Computed values

When a surface Si atom (bonded to 4 Ni and Si, and to Zn of the adsorbate; 0.1 Å below the adsorbate-free surface's top heavy atom) beside intact adsorbed ZnEt2 on pristine NiSi(010) in the Pnma setting with b as the smallest lattice parameter (adsorbed at an areal density of 0.44/nm²) is calculated with PBEsol ΔSCF on r²SCAN+rVV10 geometries (remark: its lab check passed, but had no case like this; the thin slab distorts; the surface is metastable, as it has a lower form; at best metastable, as a reacted form is lower), the Si 2p3/2 core-level binding energy relative to EF (calibrated against one experimental peak) is 99.52 eV and the EB(Si 2p3/2) − EB(substrate Si 2p3/2) is -0.25 eV. We ran HISS on Sn on the Zn site in sphalerite zinc selenide (spin-polarized, total moment 0 μB at charge state +2 and 1 μB at charge state +1) (remark: this method missed its lab check) and found that its (2+/+) charge transition level above the VBM is 1.53 eV and its (2+/+) charge transition level below the CBM is 1.33 eV.